Calculations on TS3 (aqueous Si–Ge cleavage by NH2O⁻, SiH2(GeH3)-GeH3 cluster model of SiGe) (3 further explicit waters, etchant at 1 mol/L, associative path; at this point: Si-O forms and H transfer) with ωB97M-V/SMD//B3LYP-D4 yield an IAO partial charge of the central Si of 0.89 e, a charge of the departing Ge atom in the intrinsic atomic orbital basis of -0.11 e and a WBI(Si–O, forming) of 0.39.
With HSE06 on r2SCAN geometries, we obtain for an O atom (bonded to 4 Zn at 1.96 to 2.10 Å) in amorphous Ga-Zn mixed oxide with a molar Ga-to-Zn ratio of 1:5 (melt-quench model no. 2, without defects) (remark: such values missed their lab check; a learned potential made the glass) a C_Q (e²qQ/h) of ¹⁷O of 5.36 MHz.
Calculations on a Ga atom (bonded to 4 O at 1.82 to 1.94 Å) in amorphous In-Ga-Zn oxide (In:Ga:Zn = 3:1:2) (defect-free, quenched sample 4) with LAK on r2SCAN geometries (remark: such values missed their lab check; a learned potential made the glass) yield a C_Q(⁷¹Ga) of 20.4 MHz.
With RPBE-D3//r2SCAN+rVV10, we obtain for trimethyl(pyrrolidino)silane adsorbed on hydroxylated anatase TiO2(001), with 4.7 terminal OH per nm² (coverage 0.78 per nm², reacted: SiC7H18N (with H from the surface, unbound)) (remark: not checked against measurements; the real surface's reconstruction is left out; other products may be lower) an energy of reactive adsorption from the gas phase, negative for exothermic adsorption of -1.53 eV.
Calculations on the reaction Rh(acac)(CO)2* + O* → Rh(acac)(CO)* + CO2* on Rh(111) precovered with 5.1 O per nm² (1.57 nm² cell, acac: acetylacetonate) with r2SCAN+rVV10//rev-vdW-DF2 (remark: the same calculation in rev-vdW-DF2 missed its lab check on clean surfaces' barriers; the barrier may be too low, as DFT didn't follow the whole path; DFT didn't follow the whole path; the slab's lower magnetic state isn't used) yield an energy barrier measured from the isolated adsorbed reactants of 1.39 eV.
With harmonic transition-state theory on r2SCAN+rVV10//rev-vdW-DF2, we obtain for the reaction Ru(PhEt)(chd)* → Ru(chd)* + PhEt* on Ru(0001) precovered with 1.3 PhEt per nm² (1.59 nm² cell, PhEt: ethylbenzene, chd: 1,3-cyclohexadiene) (remark: the same calculation in rev-vdW-DF2 missed its lab check on clean surfaces' barriers; any barrier to entering the layer is left out; the saddle is mainly another motion than the bond's breaking; may be too fast, as any rise to the separated fragments isn't counted) a log10 γ (reaction probability per gas-phase collision with the surface, no blocking by the layer, 300 °C) of -0.3.
With r2SCAN+rVV10, we obtain for AlMe3 adsorbed on chlorinated α-Al2O3(0001), with 5.1 terminal Cl and 5.1 bridging OH per nm² (adsorbed as the whole molecule, 0.73 per square nanometre) (remark: not checked against measurements; counts from the monomer, though the vapour can be largely dimers; at best metastable, as a reacted form is lower in r2SCAN+rVV10) a binding energy to the surface (negative if bound) of -0.54 eV.
With PBEsol ΔSCF on r2SCAN geometries, we obtain for the O_i defect in m-HfO2 (charge 0, on the O site with 3 Hf at 2.04 to 2.14 Å, atom: O with 1 O at 1.49 Å and 3 Hf at 2.18 to 2.46 Å, part of the defect) (remark: such values missed their lab check) an O 1s core-level shift with respect to the site-averaged pristine bulk value of 2.06 eV.
Calculations on the aqueous oxidation of the Si-Ge bond of Si(GeH3)(OH)2-GeH3 (a cluster model of SiGe) by peracetic acid with HF (multi-step oxidation pathway, 3 extra explicit waters, 1 mol L⁻¹ pre-associated etchant) with LC-ωPBE-D3(BJ)/SMD//B3LYP-D4 (remark: this method missed its lab check; the change with temperature is unreliable; ωB97M-V's barriers for Ge and SiGe are far above those from measured etch rates) yield a lg(k/s⁻¹) per bond from Eyring theory at 80 °C and c(preassociated etchant) = 1 mol/L of -3.2.
With r2SCAN+rVV10//rev-vdW-DF2, we obtain for ring-closed CCCHCHCH adsorbed on the silicon-terminated (111) face of CoSi2 (remark: the same calculation in rev-vdW-DF2 missed its lab check) a reaction energy of formation from gaseous CH4 and gaseous H2 of 6.77 eV.
With r2SCAN+rVV10, we obtain for EtSH adsorbed on bare Ti(0001) (coverage 0.84 per nm², intact) (remark: the slab's magnetism is unchecked; the slab's magnetism is probably much exaggerated; at best metastable, as a reacted form is lower in r2SCAN+rVV10; some Bader basins are ill defined) a total Bader charge summed over the adsorbate atoms, net of nuclear charge of -0.56 e.
With r2SCAN+rVV10//rev-vdW-DF2, we obtain for MoO2(C2H5)F adsorbed on Mo(110) (remark: the same calculation in rev-vdW-DF2 missed its lab check; some starts fell apart, so it may be short-lived) a formation energy (reference states: Mo(s), CH4(g), HF(g), H2O(g), H2(g)) of -2.73 eV.